Computed values

antifluorite sodium monoxide, at T = 300 K by r2SCAN -> cubic-to-harmonic force ratio in percent at classical thermal displacements 23, four-phonon percentage of the total scattering rate of heat-carrying phonons 12, tunnelling contribution as a percentage of thermal conductivity 3
calcium tellurite [P2_1, #4], at T = 300 K by r2SCAN -> cubic-to-harmonic force ratio in percent at classical thermal displacements 17, four-phonon percentage of the total scattering rate of heat-carrying phonons 15, tunnelling contribution as a percentage of thermal conductivity 39
Tb4N2Se3 [C2/m, #12], at T = 300 K by r2SCAN -> cubic-to-harmonic force ratio in percent at classical thermal displacements 15, four-phonon percentage of the total scattering rate of heat-carrying phonons 12, tunnelling contribution as a percentage of thermal conductivity 2
RhSn2 [Cmce, #64], at T = 600 K by r2SCAN -> cubic-to-harmonic force ratio in percent at classical thermal displacements 28, four-phonon percentage of the total scattering rate of heat-carrying phonons 11, tunnelling contribution as a percentage of thermal conductivity 14
AlSiP [R3m, #160], at T = 600 K by r2SCAN -> cubic-to-harmonic force ratio in percent at classical thermal displacements 21, four-phonon percentage of the total scattering rate of heat-carrying phonons 15, tunnelling contribution as a percentage of thermal conductivity 0.00
sodium magnesium trifluoride [Pnma, #62], at T = 300 K by r2SCAN -> cubic-to-harmonic force ratio in percent at classical thermal displacements 19, four-phonon percentage of the total scattering rate of heat-carrying phonons 21, tunnelling contribution as a percentage of thermal conductivity 21
Mg2CdZn2S5 [I-4m2], at 300 K by r2SCAN -> cubic-to-harmonic force ratio in percent at classical thermal displacements 21, four-phonon percentage of the total scattering rate of heat-carrying phonons 12, tunnelling contribution as a percentage of thermal conductivity 2
GePO3F [P2_1/c, #14], at T = 300 K by r2SCAN+rVV10 -> cubic-to-harmonic force ratio in percent at classical thermal displacements 14, four-phonon percentage of the total scattering rate of heat-carrying phonons 26, tunnelling contribution as a percentage of thermal conductivity 13
Ba3ScIrO6 [R-3c, #167], at T = 300 K by r2SCAN -> cubic-to-harmonic force ratio in percent at classical thermal displacements 16, four-phonon percentage of the total scattering rate of heat-carrying phonons 4, tunnelling contribution as a percentage of thermal conductivity 5
Li6MoN4 [P4_2/nmc, #137], at T = 300 K by r2SCAN -> cubic-to-harmonic force ratio in percent at classical thermal displacements 16, four-phonon percentage of the total scattering rate of heat-carrying phonons 4, tunnelling contribution as a percentage of thermal conductivity 6
ZrNI [R-3m], at 300 K by r2SCAN+rVV10 -> cubic-to-harmonic force ratio in percent at classical thermal displacements 13, four-phonon percentage of the total scattering rate of heat-carrying phonons 4, tunnelling contribution as a percentage of thermal conductivity 1
SrCa2S3 [P-3m1, #164], at T = 300 K by r2SCAN -> cubic-to-harmonic force ratio in percent at classical thermal displacements 18, four-phonon percentage of the total scattering rate of heat-carrying phonons 11, tunnelling contribution as a percentage of thermal conductivity 2
dicalcium germanate [Fddd, #70], at T = 600 K by r2SCAN -> cubic-to-harmonic force ratio in percent at classical thermal displacements 23, four-phonon percentage of the total scattering rate of heat-carrying phonons 9, tunnelling contribution as a percentage of thermal conductivity 18
nabimusaite (KCa12Si4O18(SO4)2F), at T = 300 K by r2SCAN -> cubic-to-harmonic force ratio in percent at classical thermal displacements 15, four-phonon percentage of the total scattering rate of heat-carrying phonons 11, tunnelling contribution as a percentage of thermal conductivity 31
ferroelectric lead bismuth niobate, at T = 300 K by r2SCAN -> cubic-to-harmonic force ratio in percent at classical thermal displacements 15, four-phonon percentage of the total scattering rate of heat-carrying phonons 17, tunnelling contribution as a percentage of thermal conductivity 57
Pt2SnS6 [C2/m, #12], at T = 600 K by r2SCAN+rVV10 -> cubic-to-harmonic force ratio in percent at classical thermal displacements 20, four-phonon percentage of the total scattering rate of heat-carrying phonons 10, tunnelling contribution as a percentage of thermal conductivity 1